Relaxed structures from a DFT study of Mn on Ge's site at the perfect screw dislocation in Ge (Fd-3m)

They can include metastable forms and reference structures, such as a clean host or a free molecule. Learned potentials proposed many of the starting structures, and made any amorphous part.

The defect in the dipole's cell (Ge575Mn, net moment 3 μB), relaxed in r2SCAN:
576
Lattice="21.2816 -19.7002 2.0054 20.7081 19.7002 -2.014 0 0 16.0607" pbc="T T T"
Ge 30.175 10.26 -1.018
Ge 27.841 9.489 -0.792
Ge 13.867 6.906 -0.653
Ge 13.87 9.365 -0.717
Ge 25.527 6.214 -0.586
Ge 16.188 10.207 -0.583
Ge 23.178 10.282 -0.577
Ge 25.487 13.589 -0.617
Ge 18.557 6.138 -0.487
Ge 20.872 6.982 -0.482
Ge 20.859 9.441 -0.528
Ge 16.182 12.668 -0.549
Ge 23.167 12.745 -0.523
Ge 18.499 13.507 -0.477
Ge 18.592 3.681 -0.337
Ge 18.472 15.966 -0.342
Ge 20.779 16.819 -0.321
Ge 20.711 19.275 -0.063
Ge 16.453 0.382 -0.021
Ge 23.347 0.44 -0.024
Ge 40.803 0.403 -0.003
Ge 14.194 -0.471 0.058
Ge 5.834 0.471 0.084
Ge 30.083 0.593 0.111
Ge 21.085 -2.869 0.287
Ge 25.76 -3.646 0.441
Ge 14.118 -2.934 0.38
Ge 5.712 2.92 0.375
Ge 36.072 3.629 0.38
Ge 33.758 2.764 0.492
Ge 28.067 -2.768 0.598
Ge 8.045 3.671 0.635
Ge 11.828 -6.29 0.743
Ge 11.838 -3.871 0.668
Ge 8.044 6.151 0.742
Ge 30.443 -6.937 0.91
Ge 31.363 6.989 0.857
Ge 31.365 9.446 0.938
Ge 30.451 -9.416 0.977
Ge 10.356 9.425 1.023
Ge 9.473 -6.981 1.075
Ge 10.358 6.956 1.1
Ge 32.766 -6.155 1.238
Ge 29.013 6.303 1.185
Ge 12.692 10.2 1.242
Ge 32.755 -3.675 1.337
Ge 29.008 3.891 1.251
Ge 26.678 10.289 1.272
Ge 26.674 12.758 1.337
Ge 7.063 -2.774 1.434
Ge 12.755 2.801 1.412
Ge 15.052 6.108 1.403
Ge 24.363 7.005 1.446
Ge 17.361 9.403 1.442
Ge 24.353 9.466 1.413
Ge 15.006 13.487 1.446
Ge 26.721 2.985 1.533
Ge 22.046 6.166 1.532
Ge 17.373 6.943 1.494
Ge 19.679 10.242 1.48
Ge 19.666 12.701 1.524
Ge 21.981 13.543 1.51
Ge 4.748 -3.642 1.555
Ge 35.091 -2.931 1.587
Ge 15.074 3.646 1.557
Ge 10.756 -0.565 1.678
Ge 19.769 2.858 1.705
Ge 22.076 3.707 1.677
Ge 21.947 16.001 1.656
Ge 34.955 -0.482 1.868
Ge 17.551 -0.451 2.046
Ge 2.286 0.437 1.983
Ge 12.973 0.373 1.972
Ge 19.854 0.404 1.996
Ge 37.282 0.376 1.978
Ge 26.807 0.577 1.968
Ge 24.52 -0.359 2.05
Ge 6.973 -0.34 2.114
Ge 20.035 -16.841 2.266
Ge 22.342 -15.985 2.294
Ge 22.274 -3.678 2.333
Ge 17.601 -2.907 2.289
Ge 37.247 2.825 2.341
Ge 22.318 -13.526 2.434
Ge 19.965 -6.99 2.449
Ge 15.292 -3.75 2.389
Ge 24.594 -2.821 2.402
Ge 4.541 3.739 2.389
Ge 17.657 -12.76 2.47
Ge 24.633 -12.685 2.516
Ge 17.65 -10.297 2.527
Ge 19.969 -9.453 2.488
Ge 15.304 -6.206 2.525
Ge 22.282 -6.143 2.467
Ge 15.336 -13.601 2.555
Ge 24.631 -10.223 2.555
Ge 26.947 -6.918 2.644
Ge 10.625 -2.891 2.615
Ge 32.555 3.647 2.624
Ge 12.99 -9.486 2.727
Ge 26.948 -9.379 2.702
Ge 12.991 -7.037 2.738
Ge 30.044 0.59 2.666
Ge 29.255 -3.563 2.795
Ge 9.2 3.008 2.768
Ge 32.547 6.114 2.782
Ge 29.262 -6.073 2.856
Ge 9.102 0.598 3.05
Ge 30.176 10.267 3.005
Ge 30.214 2.968 3.145
Ge 33.972 -7.045 3.241
Ge 8.299 -6.129 3.155
Ge 11.548 6.117 3.178
Ge 8.314 -3.654 3.279
Ge 11.552 3.645 3.322
Ge 27.85 7.015 3.263
Ge 13.861 9.401 3.302
Ge 27.847 9.477 3.257
Ge 31.601 -2.876 3.369
Ge 13.872 6.935 3.368
Ge 16.187 10.216 3.433
Ge 23.173 10.273 3.436
Ge 25.482 13.575 3.386
Ge 18.549 6.13 3.525
Ge 25.531 6.19 3.452
Ge 20.866 6.974 3.529
Ge 20.854 9.433 3.484
Ge 16.176 12.675 3.464
Ge 23.164 12.734 3.488
Ge 18.492 13.516 3.539
Ge 36.272 -3.754 3.586
Ge 3.542 -2.839 3.625
Ge 16.268 2.819 3.623
Ge 25.559 3.727 3.574
Ge 38.581 -2.912 3.687
Ge 23.248 2.888 3.705
Ge 18.581 3.67 3.672
Ge 18.465 15.976 3.676
Ge 20.771 16.824 3.699
Ge 38.521 -0.454 3.925
Mn 28.115 -0.449 3.855
Ge 3.376 -0.395 3.979
Ge 21.027 -0.422 4.028
Ge 16.316 0.373 3.998
Ge 23.317 0.433 4.004
Ge 33.897 0.375 3.994
Ge 40.825 0.399 3.981
Ge 20.689 19.278 3.978
Ge 13.995 -0.487 4.106
Ge 5.634 0.458 4.065
Ge 23.518 -16.809 4.273
Ge 18.855 -16.029 4.309
Ge 18.77 -3.729 4.313
Ge 21.077 -2.877 4.298
Ge 31.64 -0.538 4.261
Ge 18.791 -6.188 4.448
Ge 14.114 -2.935 4.393
Ge 5.71 2.921 4.393
Ge 36.058 3.645 4.412
Ge 18.828 -13.568 4.456
Ge 25.804 -13.504 4.526
Ge 21.145 -12.724 4.452
Ge 21.136 -10.263 4.499
Ge 23.455 -9.424 4.548
Ge 16.476 -7.026 4.52
Ge 23.447 -6.963 4.503
Ge 25.787 -3.664 4.478
Ge 14.166 -12.783 4.612
Ge 16.479 -9.486 4.551
Ge 25.766 -6.128 4.613
Ge 11.78 -3.685 4.645
Ge 33.735 2.805 4.551
Ge 28.126 -12.688 4.705
Ge 14.164 -10.328 4.684
Ge 28.126 -10.229 4.724
Ge 11.781 -6.164 4.746
Ge 7.99 3.858 4.691
Ge 28.082 -2.773 4.793
Ge 7.999 6.279 4.773
Ge 30.454 -6.975 4.912
Ge 31.351 6.938 4.861
Ge 31.352 9.408 4.946
Ge 30.453 -9.441 4.976
Ge 10.361 9.432 5.039
Ge 9.466 -6.966 5.103
Ge 10.354 6.969 5.108
Ge 32.811 -6.289 5.235
Ge 29.04 6.11 5.207
Ge 32.822 -3.867 5.303
Ge 29.042 3.614 5.287
Ge 12.691 10.212 5.287
Ge 26.66 10.311 5.284
Ge 7.073 -2.817 5.415
Ge 15.05 6.092 5.415
Ge 24.346 9.465 5.429
Ge 26.657 12.768 5.357
Ge 12.765 2.762 5.458
Ge 26.732 2.786 5.545
Ge 22.037 6.167 5.546
Ge 17.37 6.937 5.509
Ge 24.353 7.003 5.46
Ge 17.361 9.399 5.455
Ge 19.681 10.241 5.492
Ge 19.67 12.702 5.534
Ge 15.01 13.487 5.469
Ge 21.988 13.547 5.521
Ge 4.754 -3.663 5.556
Ge 35.1 -2.938 5.596
Ge 15.082 3.624 5.575
Ge 9.071 0.551 5.693
Ge 19.758 2.857 5.716
Ge 22.065 3.708 5.685
Ge 21.957 16.008 5.666
Ge 35.145 -0.474 5.901
Ge 26.822 0.273 5.857
Ge 17.545 -0.456 6.008
Ge 6.854 -0.388 5.978
Ge 24.482 -0.417 6.046
Ge 2.282 0.434 6.05
Ge 19.832 0.402 5.977
Ge 37.413 0.376 5.988
Ge 12.856 0.327 6.134
Ge 20.039 -16.847 6.275
Ge 22.346 -15.998 6.303
Ge 22.236 -3.707 6.344
Ge 17.59 -2.911 6.294
Ge 37.268 2.82 6.345
Ge 22.321 -13.539 6.447
Ge 15.284 -3.759 6.407
Ge 24.542 -2.865 6.401
Ge 4.536 3.736 6.402
Ge 17.652 -12.758 6.489
Ge 24.635 -12.699 6.532
Ge 17.645 -10.299 6.544
Ge 19.962 -9.46 6.507
Ge 19.951 -7.002 6.469
Ge 15.299 -6.218 6.532
Ge 22.265 -6.162 6.484
Ge 15.333 -13.595 6.585
Ge 24.626 -10.242 6.571
Ge 9.201 2.875 6.637
Ge 12.975 -9.5 6.711
Ge 26.951 -9.434 6.713
Ge 12.976 -7.038 6.701
Ge 26.943 -6.972 6.659
Ge 32.498 3.634 6.688
Ge 29.282 -3.753 6.778
Ge 10.626 -3.019 6.778
Ge 32.519 6.109 6.812
Ge 29.276 -6.199 6.883
Ge 31.683 -0.621 6.935
Ge 30.17 10.246 7.011
Ge 10.726 -0.61 7.066
Ge 8.277 -6.126 7.181
Ge 31.619 -3.034 7.236
Ge 11.528 6.111 7.187
Ge 27.84 7.005 7.217
Ge 27.839 9.463 7.235
Ge 33.971 -7.031 7.303
Ge 8.275 -3.656 7.328
Ge 30.186 2.858 7.34
Ge 11.512 3.636 7.305
Ge 13.87 9.362 7.311
Ge 25.535 6.15 7.434
Ge 13.867 6.904 7.377
Ge 16.187 10.207 7.447
Ge 25.485 13.59 7.412
Ge 18.555 6.138 7.542
Ge 20.87 6.981 7.546
Ge 20.856 9.441 7.502
Ge 23.175 10.282 7.451
Ge 16.183 12.668 7.479
Ge 23.165 12.745 7.507
Ge 36.273 -3.756 7.598
Ge 3.563 -2.842 7.629
Ge 16.283 2.827 7.65
Ge 25.559 3.674 7.555
Ge 18.498 13.508 7.553
Ge 38.578 -2.91 7.712
Ge 23.236 2.875 7.706
Ge 18.589 3.68 7.69
Ge 18.473 15.966 7.687
Ge 20.779 16.821 7.709
Ge 33.824 0.317 7.862
Ge 38.517 -0.456 7.983
Ge 3.516 -0.394 8.001
Ge 20.97 -0.43 8.029
Ge 27.819 -0.421 8.044
Ge 16.452 0.38 8.004
Ge 23.264 0.421 7.989
Ge 40.802 0.404 8.019
Ge 20.71 19.277 7.961
Ge 14.193 -0.471 8.085
Ge 5.835 0.47 8.114
Ge 23.51 -16.808 8.299
Ge 18.866 -16.024 8.319
Ge 18.752 -3.73 8.327
Ge 21.057 -2.883 8.309
Ge 30.033 0.54 8.307
Ge 14.116 -2.936 8.409
Ge 5.712 2.918 8.406
Ge 36.066 3.622 8.415
Ge 18.834 -13.566 8.468
Ge 21.148 -12.724 8.462
Ge 21.138 -10.266 8.512
Ge 16.461 -7.031 8.538
Ge 23.446 -6.968 8.515
Ge 18.776 -6.19 8.464
Ge 25.749 -3.675 8.468
Ge 33.751 2.755 8.531
Ge 25.806 -13.506 8.552
Ge 14.143 -12.777 8.633
Ge 16.468 -9.491 8.567
Ge 23.454 -9.427 8.561
Ge 25.765 -6.135 8.619
Ge 28.073 -2.837 8.649
Ge 14.141 -10.308 8.699
Ge 11.836 -3.876 8.698
Ge 8.045 3.668 8.666
Ge 28.12 -12.673 8.774
Ge 28.124 -10.222 8.774
Ge 11.824 -6.296 8.773
Ge 8.044 6.146 8.775
Ge 30.468 -7.004 8.947
Ge 31.348 6.969 8.89
Ge 30.464 -9.462 9.01
Ge 31.356 9.431 8.969
Ge 9.47 -6.991 9.104
Ge 10.36 6.945 9.138
Ge 10.361 9.409 9.066
Ge 28.996 6.269 9.219
Ge 32.778 -6.177 9.267
Ge 28.984 3.847 9.288
Ge 12.696 10.19 9.275
Ge 26.678 10.284 9.293
Ge 32.78 -3.697 9.359
Ge 12.754 2.802 9.444
Ge 15.052 6.108 9.434
Ge 24.355 9.455 9.431
Ge 26.674 12.754 9.363
Ge 7.062 -2.774 9.465
Ge 17.372 6.943 9.524
Ge 24.366 6.988 9.457
Ge 17.36 9.402 9.473
Ge 19.678 10.243 9.51
Ge 15.011 13.483 9.478
Ge 21.979 13.545 9.54
Ge 4.747 -3.642 9.586
Ge 35.108 -2.939 9.614
Ge 26.709 2.899 9.593
Ge 15.074 3.646 9.588
Ge 22.046 6.161 9.558
Ge 19.664 12.702 9.555
Ge 10.758 -0.566 9.709
Ge 19.765 2.854 9.732
Ge 22.073 3.701 9.7
Ge 21.945 16.003 9.686
Ge 34.987 -0.487 9.885
Ge 24.371 -0.407 10.05
Ge 2.285 0.438 10.01
Ge 12.976 0.373 10.003
Ge 19.834 0.401 10.028
Ge 26.629 0.439 9.962
Ge 37.303 0.375 9.998
Ge 17.536 -0.454 10.078
Ge 6.972 -0.34 10.145
Ge 20.035 -16.841 10.295
Ge 22.341 -15.986 10.323
Ge 17.593 -2.911 10.32
Ge 15.286 -3.754 10.42
Ge 22.234 -3.703 10.353
Ge 24.54 -2.853 10.405
Ge 37.254 2.824 10.369
Ge 4.541 3.739 10.419
Ge 22.317 -13.528 10.464
Ge 17.651 -12.767 10.501
Ge 24.631 -12.688 10.547
Ge 19.961 -9.463 10.519
Ge 19.951 -7.004 10.479
Ge 22.265 -6.161 10.495
Ge 15.33 -13.609 10.587
Ge 17.643 -10.305 10.557
Ge 24.63 -10.228 10.586
Ge 15.298 -6.212 10.556
Ge 10.626 -2.893 10.645
Ge 26.947 -9.386 10.733
Ge 26.953 -6.929 10.674
Ge 32.547 3.644 10.665
Ge 12.982 -9.496 10.758
Ge 12.985 -7.046 10.769
Ge 29.309 -3.666 10.769
Ge 9.201 3.007 10.801
Ge 32.544 6.113 10.816
Ge 29.292 -6.137 10.876
Ge 30.095 0.591 10.945
Ge 30.175 10.27 11.033
Ge 9.103 0.596 11.082
Ge 8.298 -6.131 11.183
Ge 30.197 3.004 11.209
Ge 11.548 6.116 11.217
Ge 33.981 -7.056 11.273
Ge 8.314 -3.656 11.307
Ge 27.843 7.026 11.286
Ge 13.863 9.399 11.337
Ge 27.844 9.484 11.282
Ge 31.628 -2.907 11.386
Ge 11.552 3.644 11.357
Ge 13.873 6.933 11.402
Ge 25.483 13.575 11.412
Ge 25.525 6.198 11.471
Ge 20.856 9.432 11.512
Ge 16.188 10.215 11.466
Ge 23.175 10.271 11.457
Ge 16.176 12.674 11.499
Ge 23.165 12.733 11.513
Ge 36.279 -3.758 11.618
Ge 25.54 3.741 11.59
Ge 18.55 6.129 11.555
Ge 20.868 6.971 11.557
Ge 18.492 13.516 11.573
Ge 38.586 -2.913 11.718
Ge 3.541 -2.838 11.655
Ge 16.269 2.819 11.655
Ge 23.238 2.89 11.733
Ge 18.583 3.669 11.703
Ge 18.464 15.976 11.711
Ge 20.771 16.825 11.732
Ge 27.975 -0.346 11.902
Ge 38.535 -0.454 11.952
Ge 3.373 -0.394 12.009
Ge 16.319 0.373 12.037
Ge 23.28 0.437 12.038
Ge 33.979 0.377 12.015
Ge 40.835 0.402 12.01
Ge 20.687 19.279 12.012
Ge 13.996 -0.486 12.141
Ge 21.001 -0.423 12.065
Ge 5.632 0.459 12.096
Ge 23.518 -16.809 12.302
Ge 18.86 -16.027 12.338
Ge 18.765 -3.731 12.345
Ge 21.07 -2.878 12.328
Ge 31.771 -0.576 12.285
Ge 14.116 -2.935 12.426
Ge 5.71 2.922 12.423
Ge 36.071 3.649 12.442
Ge 18.831 -13.567 12.486
Ge 21.147 -12.721 12.482
Ge 21.139 -10.26 12.529
Ge 23.452 -6.955 12.529
Ge 18.789 -6.189 12.479
Ge 25.745 -3.641 12.479
Ge 25.805 -13.504 12.557
Ge 14.164 -12.785 12.644
Ge 16.478 -9.487 12.581
Ge 23.458 -9.417 12.577
Ge 16.474 -7.027 12.551
Ge 25.772 -6.109 12.633
Ge 28.061 -2.775 12.609
Ge 33.753 2.806 12.574
Ge 28.126 -12.688 12.737
Ge 14.163 -10.329 12.715
Ge 11.781 -3.684 12.676
Ge 7.99 3.859 12.722
Ge 28.126 -10.23 12.756
Ge 11.781 -6.163 12.776
Ge 7.999 6.28 12.804
Ge 31.359 6.961 12.892
Ge 30.454 -9.446 13.016
Ge 30.462 -6.984 12.952
Ge 31.358 9.426 12.977
Ge 9.466 -6.964 13.132
Ge 10.351 6.976 13.146
Ge 10.357 9.442 13.08
Ge 29.04 6.17 13.241
Ge 32.82 -6.299 13.266
Ge 32.829 -3.88 13.341
Ge 29.039 3.698 13.324
Ge 12.69 10.214 13.322
Ge 26.66 10.319 13.312
Ge 7.073 -2.817 13.444
Ge 15.052 6.092 13.448
Ge 26.657 12.773 13.385
Ge 12.767 2.762 13.491
Ge 17.373 6.936 13.54
Ge 24.35 7.019 13.482
Ge 17.363 9.398 13.486
Ge 24.345 9.476 13.453
Ge 19.684 10.24 13.522
Ge 15.007 13.488 13.504
Ge 4.754 -3.663 13.585
Ge 35.107 -2.938 13.626
Ge 26.714 2.928 13.6
Ge 15.084 3.624 13.607
Ge 22.039 6.17 13.577
Ge 19.672 12.701 13.565
Ge 21.99 13.544 13.551
Ge 9.07 0.551 13.724
Ge 19.762 2.858 13.749
Ge 22.067 3.71 13.72
Ge 21.959 16.006 13.696
Ge 35.191 -0.473 13.934
Ge 26.824 0.482 13.907
Ge 6.853 -0.388 14.008
Ge 24.514 -0.383 14.045
Ge 19.844 0.405 14.028
Ge 37.447 0.378 14.022
Ge 17.554 -0.454 14.052
Ge 2.281 0.435 14.082
Ge 12.856 0.328 14.168
Ge 20.044 -16.844 14.305
Ge 22.35 -15.994 14.334
Ge 17.597 -2.908 14.33
Ge 15.289 -3.754 14.44
Ge 22.253 -3.685 14.372
Ge 24.564 -2.83 14.43
Ge 37.278 2.823 14.375
Ge 4.538 3.74 14.433
Ge 22.325 -13.533 14.477
Ge 17.659 -12.751 14.519
Ge 19.969 -9.45 14.537
Ge 19.962 -6.991 14.497
Ge 22.278 -6.145 14.512
Ge 15.341 -13.59 14.614
Ge 24.64 -12.69 14.561
Ge 17.652 -10.291 14.574
Ge 24.631 -10.231 14.6
Ge 15.304 -6.212 14.563
Ge 12.981 -9.489 14.741
Ge 26.956 -9.413 14.739
Ge 12.981 -7.029 14.732
Ge 26.949 -6.946 14.681
Ge 9.201 2.875 14.667
Ge 32.521 3.659 14.704
Ge 29.262 -3.645 14.752
Ge 10.627 -3.017 14.809
Ge 32.534 6.13 14.838
Ge 29.268 -6.119 14.881
Ge 31.743 -0.613 14.893
Ge 10.726 -0.609 15.098
Ge 8.277 -6.123 15.21
Ge 11.528 6.111 15.218
Ge 33.967 -7.028 15.342
Ge 31.618 -3.013 15.256
Ge 30.203 2.93 15.339
Ge 11.512 3.637 15.336
Ge 27.84 7.042 15.255
Ge 8.275 -3.654 15.357
Ge 36.267 -3.754 15.635
Ge 25.539 3.765 15.596
Ge 38.574 -2.909 15.747
Ge 3.564 -2.843 15.659
Ge 16.286 2.827 15.681
Ge 23.245 2.894 15.745
Ge 33.849 0.328 15.878
Ge 38.519 -0.456 16.028
Ge 3.515 -0.394 16.032
Ge 27.849 -0.339 16.039
Ge 21.027 -0.414 16.073
Ge 23.511 -16.806 16.33
Ge 18.873 -16.019 16.349
Ge 18.773 -3.718 16.361
Ge 18.84 -13.561 16.498
Ge 21.154 -12.717 16.493
Ge 21.144 -10.258 16.542
Ge 23.455 -6.953 16.544
Ge 18.789 -6.179 16.494
Ge 25.807 -13.501 16.582
Ge 16.478 -9.48 16.597
Ge 23.461 -9.415 16.591
Ge 16.472 -7.021 16.568
Ge 25.774 -6.112 16.645
Ge 14.155 -12.762 16.661
Ge 14.151 -10.295 16.728
Ge 28.121 -12.664 16.803
Ge 28.123 -10.208 16.801
